Task: estimate the HISS result for the (100) surface of Rb2NiCl5 (I4mm) (7.0 Å film).
Answer: electron affinity 5.88 eV

Task: estimate the HSE12 result for the neutral v_Cl defect (site 2 of 3) in a sheet of Nb₃TeCl₇ (cell size N_atoms = 33) (remark: doubtful: differences from other cells or methods may come from unequal k-meshes, smearings or other settings).
Answer: electron affinity 4.55 eV

Task: estimate the vdW-DF3-opt2 result for monoclinic Hf₂SeTe₃ (Pm, #6).
Answer: computed band gap 0.00 eV

Q: What does BLYP give for the (010) surface of Ti2Nb3N5 (C2/m) (8.6 Å film)?
A: The density of states within about 0.2 eV of the Fermi level is 0.413 states/eV per atom.

Task: estimate the DFT-HSE06 result for the neutral v_Se defect (next to 4 Zn) in rhombohedral Zn₂CdBe₂Se₅ (R3m, #160) (cell size N_atoms = 40).
Answer: computed widest gap near the Fermi level 1.861 eV and computed gap between filled and empty levels 1.861 eV

Task: estimate the DFT-PBEsol result for the Au_Ni defect (site 2 of 4) in tetragonal Ni₇Fe₆Mn (P4/mmm, #123) (Au doping level: 7.14%).
Answer: lattice constant a 2.480 Å, lattice constant c 25.02 Å, mean distance from the doped site to its 12 nearest neighbours 2.585 Å and change in volume per atom 2.862 %

Task: estimate the DFT-r2SCAN result for the (110) surface of HfZrMoIr (F-43m) (9.2 Å film).
Answer: density of states within about 0.2 eV of the Fermi level 0.990 states/eV per atom

Task: estimate the BEEF-vdW result for U2RuC2 (I4/mmm).
Answer: density of states within about 0.4 eV of the Fermi level 1.364 states/eV per atom, spin polarisation near the Fermi level 46.01 % and largest spin moment on one atom 0.785 μB

Task: estimate the DFT-HSE06 result for Au3SnBiSb (Cmcm).
Answer: energy of formation 0.00 eV per atom

Q: What does DFT-r2SCAN give for monoclinic SnIr₈P₂₃ (Pm, #6)?
A: The lattice constant a is 8.066 Å, the lattice constant b is 8.155 Å and the lattice constant c is 8.070 Å.

Task: estimate the rVV10 result for the Ru_Rh defect in skutterudite rhodium triarsenide (substituted fraction x = 1/8).
Answer: substitution energy 0.66 eV

Task: estimate the DFT (LDA) result for a (100)-oriented triclinic BiK₃O₄ surface (P1̄, #2) (12.1 Å thick layer) (remark: doubtful: it includes the strain energy of another functional's geometry).
Answer: surface energy 0.50 J/m²

Task: estimate the DFT-HSE06 result for the P_O defect (site 2 of 2) in monoclinic ZnNaSO₄F (C2/c, #15) (substituted fraction x = 1/16).
Answer: computed widest gap near the Fermi level 2.449 eV, computed gap between filled and empty levels 2.449 eV, net spin moment of the cell 1 μB and largest spin moment on one atom 0.402 μB

Q: What does HSE12 give for the (100) surface of Ba2RhPdGa (P4/nmm) (8.9 Å film)?
A: The work function is 2.61 eV.

Q: What does DFT-r2SCAN give for hexagonal V₃Nb₃GeSi₂ (P6̄2m, #189)?
A: The volume is 15.1 Å³ per atom.

Task: estimate the TM result for tetragonal Ni₂DyGe₂ (I4/mmm, #139).
Answer: density of states within about 0.4 eV of the Fermi level 1.049 states/eV per atom, spin polarisation near the Fermi level -38.50 % and largest spin moment on one atom 4.593 μB